First-principles data

When non-polar orthorhombic (Pbcn) HfO2 with Sr on 3.12% of the cation sites, compensating vacancies on 1.56% of the O sites and uncompensated vacancies on 3.12% of the O sites (stress-free, one quasi-random Hf31SrO61 cell) is calculated with r²SCAN+rVV10 (remark: an electronic state is unsure), the average Bader charge of Sr is 1.57 e, the average Bader charge of Hf is 2.65 e and the average Bader charge of O is -1.37 e.

We ran r²SCAN+rVV10 on vacancy-compensated Sr-doped Pca2₁ HfO₂, Sr on 3.12% of cation sites and vacancies on 1.56% of O sites ((001) film, equibiaxial strain +2%, one SQS realization, cell contents Hf₃₁SrO₆₃) and found that its average Bader charge of Sr is 1.59 e.